{"formula": "melt-quenched amorphous InGaZnO4 (quench rate 270 K/ps)", "case": "O atom (of a hydroxyl; neighbours Zn at 2.01 Å (which has 5 O), In at 2.14 Å (5 O); H at 0.979 Å; 0.98 Å from the defect) at an O vacancy holding two H (charge +2; as one H on metal and a hydroxyl; the missing O was bonded to 2 In and 1 Ga; nearest metals Ga at 1.8 Å, In at 2.4 Å, Zn at 2.9 Å, In at 3.0 Å and In at 3.7 Å)", "xc": "HSE06 on r²SCAN geometries", "remark": "such values missed their lab check; a learned potential made the glass", "quadrupole coupling C_Q of ¹⁷O [MHz]": -5.74, "field-gradient asymmetry η": 0.78}